Simulation summary

According to r2SCAN+D4, AuAsTe [P2₁2₁2₁] has an energy above competing phases of 23 meV/atom.
At the r²SCAN level, SrNi₃O₆ [P2/m] shows an energy above competing phases of 36 meV/atom.